With r2SCAN, we obtain for Li2BaP2O7 (#15) an electron effective mass me* at 8° from a of 0.51 m_e, a b-axis electron effective mass of 0.54 m_e and a me* (8° from c*) of 0.57 m_e.
With r2SCAN, we obtain for Y5Zn4In (#123) a B0 of 65 GPa.
Calculations on C16H12N2NiO8S4 (#2) with r2SCAN+rVV10 yield a mh* (2° from a) of 11 m_e.
With r2SCAN, we obtain for the 193Ir Mössbauer spectrum of LaIrCd (Cmcm) an Ir Mössbauer shift δ (w.r.t. Ir metal) of 1.78 mm/s.
With r2SCAN+rVV10, we obtain for La2AuInSe5 (Cmc21) a mean atoms-in-molecules (AIM) charge on La of 1.85 e, a mean atoms-in-molecules (AIM) charge on Au of -0.11 e, a mean atoms-in-molecules (AIM) charge on In of 1.17 e and a mean atoms-in-molecules (AIM) charge on Se of -0.95 e.
With r2SCAN+rVV10, we obtain for C13H15N3S (#9) an n-type DOS effective mass of 5.2 m_e, an effective density of states in the conduction band at 300 K of 2.9e+20 cm⁻³, a ΔE to next CB of 0.00 eV, a hole eff. mass of 22 m_e, a density-of-states mass md* for holes of 13 m_e and a VB effective density of states at 300 K of 1.1e+21 cm⁻³.
Calculations on Yb(SeO3)F (#14) with HSE06 yield a calculated smallest valence-to-conduction band separation at the same k-point of 4.01 eV.
With r2SCAN, we obtain for Fe3PtN (#221) an elastic shear modulus of 72.9 GPa, an E-modulus of 197 GPa, a transverse contraction ratio of 0.35, a density of 11 g cm⁻³, a K of 218 GPa and a universal anisotropy of 0.08.
With r2SCAN+rVV10, we obtain for CsCeS2 (#166) a CBM effective mass of 0.73 m_e.
With r2SCAN, we obtain for La8AuIn2 (#12) a C11 of 50.0 GPa, a C12 of 27.6 GPa, a C13 of 26.2 GPa, a C22 of 71.9 GPa, a C23 of 33.0 GPa and a C33 of 62.4 GPa.
Calculations on K2SnAs2 (#72) with r2SCAN+rVV10 yield a CBM effective mass of 1.10 m_e.
Calculations on Ca2SnGe (Amm2) with r2SCAN yield a Ca 3d PDOS at EF (states/eV/Ca atom) of 0.38, a Sn 5s PDOS at EF (states/eV/Sn atom) of 0.028, a Sn 5p PDOS at EF (states/eV/Sn atom) of 0.26, a Ge 4s PDOS at EF (states/eV/Ge atom) of 0.032 and a Ge 4p PDOS at EF (states/eV/Ge atom) of 0.28.
Calculations on Mn7GeN2 (#123) with r2SCAN yield a magnetic moment at the Ge site of -0.04 μ_B and a magnetic moment at the N site of -0.03 μ_B.
Calculations on FrMnP (#129) with r2SCAN+rVV10 yield a splitting between the top valence band and the next same-spin band of 0.00 eV.
Calculations on ordered Ge0.4375Si0.5625 (#1) with r2SCAN shifted to the HSE06 gap yield a n(589 nm) at 37° from the b axis of 4.12, a principal refractive index at 589 nm (axis inclined 37° to c) of 4.13 and a principal refractive index at 589 nm (48° from a) of 4.14.
With r2SCAN+U, we obtain for Ag2CoAlF7 (#2) a number of 4d electrons per silver atom in filled states of 10, an occupied Ag 4d band center relative to the valence band maximum of -1.06 eV, a number of 3d electrons per cobalt atom in filled states of 7.1, an occupied Co 3d band center relative to the valence band maximum of -2.19 eV, a number of 3p electrons per aluminum atom in filled states of 0.5 and an occupied Al 3p band center relative to the valence band maximum of -5.68 eV.
Calculations on Y2AmF8 (#12) with r2SCAN yield a magnetic moment at the Am site of 6.45 μ_B.
With r2SCAN, we obtain for La2Zn2Si (#12) an elastic shear modulus of 32.2 GPa, an E-modulus of 79.6 GPa, a transverse contraction ratio of 0.24, a density of 5.91 g cm⁻³, a K of 46.7 GPa and a universal anisotropy of 0.61.
Calculations on Rb2Ag2ThTe4 (#12) with r2SCAN+rVV10 yield an energy spacing of the two uppermost valence bands of 0.36 eV.
Calculations on RhPd14Pt (#38) with r2SCAN yield a modulus of the Rh atomic spin moment with SO coupling of 1.32 μ_B, a modulus of the Pd atomic spin moment with SO coupling of 0.42 μ_B, a modulus of the Pt atomic spin moment with SO coupling of 0.49 μ_B and a total ms (with SOC) of 7.36 μB per formula unit.
Calculations on SrCm2O4 (Cmcm) with r2SCAN yield a Cm–O nearest-neighbor distance of 2.27 angstrom and a Sr–O nearest-neighbor distance of 2.45 angstrom.
Calculations on Sc2Pt4AlSi (Amm2) with r2SCAN yield a Re(ε) at 633 nm of 8.7 and an imaginary dielectric function ε2(633 nm) of 21.
Calculations on Pd3Pt4Ge (I4/mmm) with r2SCAN yield a ħω_p of 3.51 eV, a r.m.s. Fermi speed of 2.51 ×10⁵ m/s, a product of resistivity and mean free path of 12.1 ×10⁻¹⁶ Ω m², an ωp,min of 2.60 eV, an ωp,max of 3.89 eV and a ρλ product along the best axis of 9.86 ×10⁻¹⁶ Ω m².
With r2SCAN+rVV10, we obtain for ordered Bi2Se0.5S2.5 (#12) an elastic shear modulus of 19.6 GPa, an E-modulus of 49.0 GPa, a transverse contraction ratio of 0.25, a density of 6.36 g cm⁻³, a K of 26.4 GPa and a universal anisotropy of 2.9.
With r2SCAN, we obtain for Mg5PdIn4 (P4/mmm) (remark: metallic, and in good metals electrons carry most of the heat) a Pugh's ductility index (B/G) of 3.04, a longitudinal sound velocity vL of 3.77 km s⁻¹, a transverse wave speed cT of 1.81 km s⁻¹, an average sound velocity of 2.03 km s⁻¹, a ΘD of 218 K and a minimum lattice thermal conductivity of 0.54 W/mK.
With r2SCAN, we obtain for RaNH (#107) an ab-plane hole mass of 0.76 m_e and a hole mass parallel to the c-axis of 1.7 m_e.
With r2SCAN, we obtain for Sr3Si5 (#63) a Sr 4d PDOS at EF (states/eV/Sr atom) of 0.41 and a Si 3p PDOS at EF (states/eV/Si atom) of 0.32.
With r2SCAN, we obtain for Fr2KRuF6 (Fm-3m) a Ru–F nearest-neighbor distance of 2.01 angstrom, a K–F nearest-neighbor distance of 2.58 angstrom and a Fr–F nearest-neighbor distance of 3.26 angstrom.
Calculations on Ba2Cu2Se2S (#12) with r2SCAN+rVV10 shifted to the HSE06 gap yield a RI (long-wavelength limit) of 2.60, an electronic contribution to the dielectric constant of 6.77, a refractive index n (λ = 589 nm) of 2.95, an optical birefringence (λ → ∞) of 0.121, a double refraction for 589 nm light of 0.340 and an energy at which direct absorption first reaches 1 per micrometre of 2.15 eV.
Calculations on K2Te2 (P-62m) with HSE06 yield a calculated energy band gap of 0.96 eV.
With r2SCAN shifted to the HSE06 gap, we obtain for TlPuO(AsO4) (C2/c) an index of refraction for 589 nm light polarized perpendicular to the bc-plane of 1.92, a n (E ∥ b, λ = 589 nm) of 1.98 and a refractive index for 589 nm light polarised parallel to the c-axis of 2.26.
With r2SCAN, we obtain for La5Ga4 (#12) a ħω_p of 1.99 eV, a r.m.s. Fermi speed of 2.38 ×10⁵ m/s, a product of resistivity and mean free path of 32.6 ×10⁻¹⁶ Ω m², an ωp,min of 1.58 eV, an ωp,max of 2.18 eV and a ρλ product along the best axis of 28.0 ×10⁻¹⁶ Ω m².